DFT results

Crystal  System  Method  Remark  Result
low-density amorphous structure of InGaZnO4 at 4.75 grams per cubic centimetre  O atom (bonded to 1 In, 1 Ga and 1 Zn; 2.78 Å from the defect) at interstitial H (charge -1; as H on metal; nearest metals In at 1.8 Å, Ga at 2.8 Å, In at 3.1 Å, In at 3.1 Å and Zn at 3.2 Å)  HSE06 on r2SCAN geometries  such values missed their lab check; a learned potential made the glass; usually not the lowest form at this charge  quadrupole coupling C_Q of ¹⁷O 5.36 MHz
formation of Ir* and F* from IrF* on the Ir(111) surface with Si preadsorbed at an areal density of 16.5 nm⁻²  1.03 nm² cell  optB88-vdW//rev-vdW-DF2  the same calculation in rev-vdW-DF2 missed its lab check on clean surfaces' barriers; the surface itself rearranges; the layer has a lower arrangement that the search missed; the barrier may be far too high, as the path may not begin at the reactant's lowest pose; counts from the reactant's rearranged layer; the top may be too high, as its layer is in a higher form than the reactant's; the layer is metastable  reverse activation barrier from the separately adsorbed products 2.21 eV
otherwise H-saturated Ge(110)  reaction SiH3CH3(g) → SiH3* + CH3* (dissociative adsorption) at two bonded surface atoms (bare Ge and bare Ge), 1.36 nm² cell  rev-vdW-DF2//r2SCAN+rVV10  r2SCAN+rVV10 missed its lab check on barriers  activation barrier (from the adsorbed state) 1.69 eV; transition-state energy (relative to the separated reactants) 1.33 eV; reverse barrier 2.44 eV; overall barrier (largest rise from any state to a later one) 1.69 eV
the gas-phase reaction Pt(MeCp)(CH3)3 → Pt(CH3)3 + MeCp  -  optB88-vdW//PBE0-D3(BJ)  not checked against measurements  reaction enthalpy at 298 K 267.3 kJ/mol
amorphous HfO2 film surface with an areal OH density of 6.7/nm²  reaction AlMe3 → AlMe2* + Me* (AlMe3 = trimethylaluminium), 1.19 nm² cell  r2SCAN+rVV10  one patch of a glass that a learned potential made  Bader charge of the reacting Hf atom at the transition state 2.67 e; Bader charge of the reacting O atom at the transition state -1.31 e; Bader charge of the reacting Al atom at the transition state 2.43 e; Bader charge of the reacting C atom at the transition state -0.74 e
clean Si(001)-2×1  band of the bend of GeH bonded to Ge and two Si (2 modes per cell) at the reacting site after the step PH3(g) → PH2* + H* (at the two atoms of one dimer (bare Ge and bare Ge)), 2.4 nm² cell  r2SCAN+rVV10  the product may have lower forms  harmonic wavenumber (intensity-weighted mean) 568 cm-1; harmonic wavenumber with D in place of H 405 cm-1
metal-ferroelectric-metal stack of (001)-oriented P4mm KNbO3 and Ir(001) electrodes at zero bias  17 cation planes thick, ending in NbO2, fcc Ir strained to fit the film, abrupt single-domain model  PBEsol with a finer k-mesh on r2SCAN+rVV10 geometries  the same calculation in r2SCAN+rVV10 missed its lab check; sensitive to the k-mesh; carriers spilled into the film in r2SCAN+rVV10, so barriers and fields reflect a pinned band edge, not the interface; includes any change in the interface's bonding  change in the electron barrier on polarization switching (pointing away from the electrode minus toward it) 0.52 eV
gas-phase dissociation Ga(CH2tBu)Cl2 → Ga(CH2tBu)Cl + Cl  -  ωB97M-V//ωB97X-D3(BJ)  not checked against measurements  bond dissociation energy at 0 K 4.37 eV
amorphous SiO2 film surface with an areal OH density of 4.1/nm²  reaction Mo(CO)6 → Mo(CO)5* + CO at a full inhibitor layer of butylphosphonic acid (bound by BuPO3H2 + OH* → PC4H10O3* + H2O; 3.4 per nm²), 1.45 nm² cell, gas at 10 Pa  transition-state theory on HSE06-D3(BJ)//r2SCAN+rVV10  not checked against measurements; from a constrained structure, not a true saddle; one patch of a glass that a learned potential made; the slab has a lower form; with estimated vibrations  log10 of the net rate per site in s⁻¹, ignoring competing reactions (150 °C) -22.4; log10 of the net rate per site in s⁻¹, ignoring competing reactions (250 °C) -18.2; log10 of the net rate per site in s⁻¹, ignoring competing reactions (350 °C) -15.3
hydrogenated a-SiC containing 42 atom % H (Si40C44H60 supercell)  one H2O molecule  transition-state theory on PBE0-D3(BJ) on r2SCAN+rVV10 geometries  not checked against measurements; the glass is a bond-switching model; may hold only below about 10^5 Pa; uncertain by an order of magnitude or more; a real film may be far more permeable; in some cells a lower path may be missing, or what the saddle joins is unconfirmed, or the barrier is only a lower bound for its path  log10 of the permeability in mol/(m s Pa) (dilute gas, 25 °C, median over 5 cells) -33.3
reaction MoCp(CO)2(NO)* + H* → Mo(CO)2(NO)* + CpH* on Mo(321)  -  rev-vdW-DF2  this method missed its lab check; only an estimate, as no saddle converged; further bonds break past the saddle  activation barrier from the separately adsorbed reactants 1.33 eV
bare InP(110)  etch step *In + *PH2 + HCl(g) → *In-Cl + PH3(g) (HCl turning PH2 into PH3; once the site has reacted with 2 HCl), 1.47 nm² cell  transition-state theory on RPBE//r2SCAN+rVV10  not checked against measurements; a higher saddle may lie on the way; the barrier may be largely the molecule's release from another site; the reference surface relaxed to a lower form  log10 of the rate of crossing the barrier in s⁻¹ (from the gas at 1 Torr, per free site, 25 °C) -5.7; log10 of the rate of crossing the barrier in s⁻¹ (from the gas at 1 Torr, per free site, 250 °C) -2.4; log10 of the rate of crossing the barrier in s⁻¹ (from the gas at 1 Torr, per free site, 600 °C) -0.6